amorphous HfO₂ (6.7 OH·nm⁻²) following chemisorption of Ru(chd)(CO)₃ as Ru(chd)(CO)₂* + CO, reaction Ru(chd)(CO)2* + H2 → Ru(chd)(CO)(H2)* + CO, 1.19 nm² cell, gas at 10 Pa by transition-state theory on ωB97M-V//r2SCAN+rVV10 (remark: not checked against measurements; one patch of a glass that a learned potential made; with estimated vibrations) => log10 of the net rate per site in s⁻¹ at 150 °C, ignoring competing reactions -12.5, log10 of the net rate per site in s⁻¹ at 250 °C, ignoring competing reactions -9.4, log10 of the net rate per site in s⁻¹ at 350 °C, ignoring competing reactions -7.2, log10 of the net rate per site in s⁻¹ at 450 °C, ignoring competing reactions -5.6
clean Ru(0001), reaction Co(CO)3(NO) → Co(CO)3(NO)* (between the inhibitors) at a full inhibitor layer of (dimethylamino)trimethylsilane (bound by SiMe3(NMe2) → SiC5H14N* + ½ H2; 1.9 per nm²), 1.57 nm² cell, gas at 10 Pa by transition-state theory on rev-vdW-DF2//r2SCAN+rVV10 (remark: not checked against measurements; from a constrained structure, not a true saddle; the inhibitors move aside, over an unknown barrier; the top may be a constrained point on the way into the layer; with estimated vibrations) => log10 of the net rate per site in s⁻¹ at 150 °C, ignoring competing reactions -8.9, log10 of the net rate per site in s⁻¹ at 250 °C, ignoring competing reactions -7.4, log10 of the net rate per site in s⁻¹ at 350 °C, ignoring competing reactions -6.3
clean Cu(111), (1-ethyl-1,4-cyclohexadiene)(ethylbenzene)ruthenium adsorbed on a full inhibitor layer of pyridine (bound by pyridine → C5H4N* + ½ H2; 4.7 per nm²), less one molecule per cell,, 1.48 nm² cell by transition-state theory on optB88-vdW//r2SCAN+rVV10 (remark: not checked against measurements; with estimated vibrations) => E_a(molecular desorption, 250 °C) in the Arrhenius rate law 1.04 eV, 150 °C rate constant for desorption as the intact molecule, as log10(k/s⁻¹) 6.6, 250 °C rate constant for desorption as the intact molecule, as log10(k/s⁻¹) 9.0, 350 °C rate constant for desorption as the intact molecule, as log10(k/s⁻¹) 10.6
methylated a-SiO₂ slab modeling SiOCH, bearing 2.8 Si-CH₃ groups and 1.4 OH groups per nm², reaction O-[C3H9Si]* + Cu(dmap)2 → O-Cu(dmap)* + [C3H9Si]dmap (Cu(dmap)2 = bis(1-dimethylamino-2-propoxo)copper) at a full inhibitor layer of (dimethylamino)trimethylsilane (bound by SiMe3(NMe2) + H* → SiC3H9* + C2H7N; 0.7 per nm²), 1.45 nm² cell, gas at 10 Pa by transition-state theory on HSE06-D3(BJ)//r2SCAN+rVV10 (remark: not checked against measurements; one patch of a glass that a learned potential made; the slab may have a lower form; with estimated vibrations) => log10 of the net rate per site in s⁻¹ at 150 °C, ignoring competing reactions -10.8, log10 of the net rate per site in s⁻¹ at 250 °C, ignoring competing reactions -9.3, log10 of the net rate per site in s⁻¹ at 350 °C, ignoring competing reactions -8.2